{"compound": "NbPd", "space_group": "P4/mmm, #123", "method": "RPA@r2SCAN", "enthalpy of formation [eV atom⁻¹]": -0.3}